First-principles data

According to hybrid DFT (HSE06), CrRhCl6 (space group C2, monoclinic) has a maximum absolute local magnetic moment on Cr (atomic-sphere integration) of 2.76 μ_B.

At the DFT (r2SCAN) level, Pt7Ag6 (space group R-3m, rhombohedral) shows a DOS at the Fermi level (SOC included) of 0.50 per eV per atom.

At the DFT (r2SCAN) level, Na2TiTe3O12 (space group C2/m) shows an effective mass of electrons of 0.55 mₑ.

According to DFT (r2SCAN), K2W(O2)4 (space group R-3c, rhombohedral) has a principal component of the electric field gradient at the tungsten site of -16.4 ×10²¹ V/m² and an asymmetry parameter of the electric field gradient at W of 0.08.

At the DFT (r2SCAN) level, Cs5Cd2Tl11 (space group Amm2, orthorhombic) shows a Tl 6p orbital occupancy per atom of 1.9 and a Tl 6p-band center vs. EF (occupied states) of -2.36 eV.

At the DFT (r2SCAN) level, Hf5MoZn4 (space group P4/mmm) shows a bulk modulus of 129 GPa.

According to DFT (r2SCAN), TiTa2Al (space group P4/mmm) has an ωp of 4.05 eV, an rms Fermi velocity ⟨v_F²⟩^(1/2) of 3.28 ×10⁵ m/s, a λ × ρ0 of 10.9 ×10⁻¹⁶ Ω m², a minimum plasma frequency of 3.50 eV, an ωp,max of 4.30 eV and a ρ0λ along the best axis of 10.3 ×10⁻¹⁶ Ω m².

At the hybrid DFT (HSE06) level, Na3LaSm2Se6 (space group C2/m, monoclinic) (remark: 4f levels left out) shows a computed energy gap of 2.66 eV.

According to DFT (r2SCAN), TiPdAu6 (space group C2/m) has a DOS at the Fermi level (SOC included) of 0.55 per eV per atom.

According to DFT (r2SCAN), Sr3In3Ga8 (space group Immm) has a CIELAB lightness L* of 83, a CIELAB a* (+ red, − green) of 1, a b* of -1 and a C*ab of 1.

At the r2SCAN+rVV10 level, Cs2CdTe2 (space group Ibam, orthorhombic) shows a minimum Cd–Te interatomic distance of 2.87 Å and a minimum Cs–Cd interatomic distance of 3.84 Å.

According to DFT (r2SCAN), YHf2Sn (space group Cmcm, orthorhombic) has a Sn 5p orbital occupancy per atom of 3.3 and a Sn 5p-band center vs. EF (occupied states) of -2.18 eV.

According to DFT (r2SCAN), Ti2PdPtCu2Ga2 (space group P-4m2, tetragonal) has a Pd NQCC (absolute value) of 3.73 MHz, a position of the highest-frequency peak in the palladium NQR spectrum of 1.12 MHz, a principal component of the electric field gradient at the gallium site of -0.31 ×10²¹ V/m², an asymmetry parameter of the electric field gradient at Ga of 0.80, a Ga NQCC (absolute value) of 1.29 MHz and a position of the highest-frequency peak in the gallium NQR spectrum of 0.712 MHz.

According to DFT (r2SCAN), La3RhSn3 (space group C2/m, monoclinic) has a formation enthalpy of -0.89 eV per atom.

At the r2SCAN+rVV10 level, Cs2SrI2Cl2 (space group I4/mmm, tetragonal) shows a minimum Sr–Cl interatomic distance of 2.81 Å, a minimum Sr–I interatomic distance of 3.24 Å and a minimum Cs–Cl interatomic distance of 3.78 Å.

At the DFT (r2SCAN) level, WRh2Pd (space group Pmmn, orthorhombic) shows a Pd NQCC (absolute value) of 52.1 MHz and a position of the highest-frequency peak in the palladium NQR spectrum of 15.0 MHz.

According to DFT (r2SCAN), Au6SnSb (space group I4/mmm, tetragonal) has a (ρλ)_max (worst transport axis) of 22.5 ×10⁻¹⁶ Ω m².

According to r2SCAN shifted to the HSE06 gap, lithium gallosilicate bromide sodalite (Li4Ga3Si3O12Br) has a long-wavelength refractive index of 1.60, an ion-clamped dielectric constant of 2.54, an index of refraction n for 589 nm light of 1.61, a constringence of 56, a direct-transition absorption onset at α = 1 × 10⁴ cm⁻¹ of 5.65 eV and a computed optical absorption onset relative to Eg of 0.04 eV.

According to r2SCAN+rVV10, NiTh6Cl15 (space group Im-3m, cubic) has a modulus of the Ni atomic spin moment with SO coupling of 0.31 μ_B and a total ms (with SOC) of 0.99 μB per formula unit.

According to r2SCAN shifted to the HSE06 gap, Gd2Te4O11 (space group C2/c) has a long-wavelength refractive index of 2.09, an ion-clamped dielectric constant of 4.36, an index of refraction n for 589 nm light of 2.14, a zero-frequency electronic birefringence Δn(0) of 0.226, a birefringence at 589 nm of 0.252 and a constringence of 27.

According to DFT (r2SCAN), Sc8ZrN6 (space group R-3, rhombohedral) has an average atomic basin volume of scandium from Bader analysis of 12.1 Å3, an average atomic basin volume of zirconium from Bader analysis of 11.8 Å3 and an average atomic basin volume of nitrogen from Bader analysis of 14.4 Å3.

At the hybrid DFT (HSE06) level, SrPb(OH)2Br2 (space group Cm) shows a computed energy gap of 4.19 eV.

According to DFT (r2SCAN), ScPdSi2 (space group Cmcm) has a Re(ε) at 633 nm of 1.1 and an ε″(633 nm) of 17.

At the hybrid DFT (HSE06) level, LiRaVF6 (space group C2, monoclinic) shows a computed minimum vertical gap between the valence and conduction bands of 3.74 eV and a computed electronic band gap Eg with SOC included of 3.74 eV.

At the DFT (r2SCAN) level, Zr5AgGe3 (space group P63/mcm, hexagonal) shows a computed energy gap of 0.00 eV.

According to r2SCAN+rVV10, SnS (space group Cmcm) has an effective mass of electrons of 0.44 mₑ. Experimentally, SnS (Pnma) has an electron mass of 0.45 m_e (density-of-states, approximate).

According to r2SCAN+rVV10, CaAg2Te2 (space group P-3m1, trigonal) has an electron density-of-states effective mass of 0.16 mₑ, a 300 K effective density of conduction-band states NC of 1.6e+18 cm^-3, an energy separation between the two lowest conduction bands of 1.04 eV, an effective hole mass of 0.53 mₑ, a DOS effective mass m*_DOS (holes) of 1.0 mₑ and an effective valence band density of states (300 K) of 2.7e+19 cm^-3.

According to DFT (r2SCAN), WCr3B2 (space group Fmm2, orthorhombic) has a reflectivity at 450 nm of 54 %, a reflectivity at 550 nm of 57 %, a reflectivity at 633 nm of 58 % and a reflectivity at 650 nm of 58 %.

According to DFT (r2SCAN), Sr3Pd2Cu3 (space group Cmcm) has a CIELAB lightness L* of 74, a CIELAB a* (+ red, − green) of 0.00, a b* of 2 and a C*ab of 2.

According to DFT (r2SCAN), CaPdCuSi2 (space group I-4m2, tetragonal) has a principal component of the electric field gradient at the calcium site of 0.08 ×10²¹ V/m², an asymmetry parameter of the electric field gradient at Ca of 0.00, a Ca NQCC (absolute value) of 0.077 MHz, a position of the highest-frequency peak in the calcium NQR spectrum of 0.017 MHz, a principal component of the electric field gradient at the palladium site of 1.26 ×10²¹ V/m² and an asymmetry parameter of the electric field gradient at Pd of 0.00.

At the DFT (r2SCAN) level, ZrW5Mo6 (space group Immm, orthorhombic) (remark: metallic, and in good metals electrons carry most of the heat) shows a ratio of bulk to shear moduli (K/G) of 2.11, a longitudinal acoustic velocity of 5.68 km/s, a vt of 3.06 km/s, an average sound speed v_avg of 3.41 km/s, a TD of 402 K and a theoretical minimum κL of 1.0 W/(m K).

At the hybrid DFT (HSE06) level, K2TlRhCl8 (space group P2/m, monoclinic) shows a computed minimum vertical gap between the valence and conduction bands of 2.48 eV, a computed electronic band gap Eg with SOC included of 2.38 eV and a computed smallest same-k valence-to-conduction gap with SOC of 2.49 eV.